Q: What does RPBE//r2SCAN+rVV10 give for the reaction O-ZnEt* → O-ZnH* + CH2=CH2 (β-hydride elimination; following O-H* + ZnEt2 → O-ZnEt* + C2H6; the grafted Zn is bonded to one O and one OH of the surface) on wurtzite-phase ZnO(0001) ALD starting surface with 5.6 bridging hydroxyls (OH) per nm² (in-plane supercell area 1.08 nm²) (remark: not checked against measurements; the polar slab has an unscreened field)?
A: The energy change of reaction, final state = separated products is 1.08 eV, the overall reaction energy to separated products, best site found is 0.68 eV, the energy change of reaction up to the adsorbed products is 1.05 eV and the desorption energy E_des (gaseous product) is 0.03 eV.